Computed values

1. ZrTiMoO6 [Pc]: r2SCAN+U and HSE06 (remark: signs depend on the cell's orientation) piezoelectric charge constant (d31) 0.0 pC/N, piezoelectric charge constant (d32) -0.2 pC/N, piezoelectric charge constant (d33) 0.3 pC/N, piezoelectric charge constant (d35) -1.4 pC/N
2. orthorhombic Ca₂ZnAs₂ [Cmc2₁, no. 36]: DFT-r2SCAN (remark: signs depend on the cell's orientation) piezoelectric charge constant (d15) -1.1 pC/N, piezoelectric charge constant (d24) -11.5 pC/N, piezoelectric charge constant (d31) -1.3 pC/N, piezoelectric charge constant (d32) -14.2 pC/N, piezoelectric charge constant (d33) 21.4 pC/N